At the DD-PBE0 on HSE06 geometries level, the (La_Zr–N_O) defect complex in ordered Hf0.5Zr0.5O2 [Pc, no. 7] (polar orthorhombic phase, Hf and Zr in alternate (001) planes, charge +1, spin 1/2, on the O site with 2 Hf and 2 Zr at a mean 2.19 Å, about C1 symmetry, nucleus: N with 1 O at 1.35 Å, 1 Hf at 2.14 Å, 1 Zr at 2.17 Å and 1 La at 2.67 Å, part of the defect and with the most spin) shows an isotropic ¹⁴N hyperfine coupling a of 22.7 MHz, an axial ¹⁴N hyperfine coupling b (A∥ = a + 2b) of 35.1 MHz, a quadrupole coupling eQVzz/h of ¹⁴N of -6.05 MHz and a net spin on the atom (in its Voronoi cell) of 0.657 electrons.

According to r2SCAN+rVV10, a C atom (in C4H12NSi; bonded to 3 H and C; one of 2 alike) of the adsorbed product of the step O-H* + SiH2(NEt2)2 → O-SiH2(NEt2)* + HNEt2 on Ge(100)-(2×1), with one OH and one H on each dimer, and every OH on the same side of the row (coverage 0.78 per nm²) (remark: the product may have lower forms) has a bond length C-H of 1.09 Å, a bond length C-C of 1.52 Å and a height above the adsorbate-free surface's top heavy atom of 2.5 Å.